Simulation summary

## Fe1 V3 (Pm-3n), -2.25% biaxial strain in the (001) plane, other dimensions held
DFT-PBEsol results
remark: without LO-TO splitting
ω_max(Γ): 390 cm-1

## Heusler Co2MnGa, +2% biaxial strain in the (111) plane
DFT-HSE06 results
remark: doubtful
elastic strain energy: 8.920 meV per atom
average in-plane stress (tensile positive): 5.053 GPa

## Ca1 N1 O2 Sb1 (Ima2)
DFT-PBEsol results
remark: doubtful
directional harmonic mean hole mass ⟨1/m_h*⟩⁻¹: 1.632 m₀

## Ag2 Co1 Cu1 N2 Sr4 (I4/mmm)
DFT-PBEsol results
magnetic moment per atom: 0.08 Bohr magnetons per atom